formula; case; functional; remark; result
bare (0001)-oriented cobalt surface; "Pt atom (in C7H10Pt; bonded to 3 C, and to 3 Co of the surface) of reacted Pt(MeCp)Me3 (split into C7H10Pt (on Co) and 2 × CH3 (on Co)), surface coverage 1.19 nm⁻²"; r2SCAN+rVV10; other products may be lower; "d_min(Pt–C) 2.08 Å; longest Pt–C bond length 2.27 Å; distance from Pt to the nearest surface Co atom 2.36 Å; longest Pt–Co bond length to the surface 2.67 Å; z coordinate relative to the highest non-hydrogen atom of the slab without adsorbate 2.1 Å"
bare C54-phase TiSi2(001); "Pt atom (in C3H9Pt; bonded to 3 C, and to 2 Si and Ti of the surface) of reacted Pt(MeCp)Me3 (split into C3H9Pt (on Si and Ti) and C6H7 (on Ti)), surface coverage 0.64 nm⁻²"; r2SCAN+rVV10; "the thin slab distorts; the surface is metastable, as it has a lower form; other products may be lower"; "d_min(Pt–C) 2.13 Å; longest Pt–C bond length 2.15 Å; distance from Pt to the nearest surface Si atom 2.35 Å; longest Pt–Si bond length to the surface 2.47 Å; Pt–Ti(surf) bond length 2.94 Å; z coordinate relative to the highest non-hydrogen atom of the slab without adsorbate 1.8 Å"
bare (111)-oriented iridium surface; "Pt atom (in C8H13Pt; bonded to 4 C, and to 3 Ir of the surface) of the adsorbed product of the step Pt(MeCp)Me3 → Pt(MeCp)Me2* + Me*, surface coverage 0.98 nm⁻²"; r2SCAN+rVV10; the product may have lower forms; "d_min(Pt–C) 2.09 Å; longest Pt–C bond length 2.35 Å; distance from Pt to the nearest surface Ir atom 2.57 Å; longest Pt–Ir bond length to the surface 2.82 Å; z coordinate relative to the highest non-hydrogen atom of the slab without adsorbate 2.1 Å"
gaseous trimethyl(methylcyclopentadienyl)platinum (Pt(MeCp)Me3); Pt atom (bonded to 8 C), isolated-molecule calculation; r2SCAN+rVV10; -; "d_min(Pt–C) 2.06 Å; longest Pt–C bond length 2.35 Å"